{"formula": "cristobalite-like germanium(IV) selenide", "sg": "I-42d", "case": "chlorine interstitial (Cl_i)", "xc": "r2SCAN+rVV10", "remark": "this charge state isn't settled", "net atomic charge of Cl from Bader analysis, defect charge state -3 [e]": -0.65}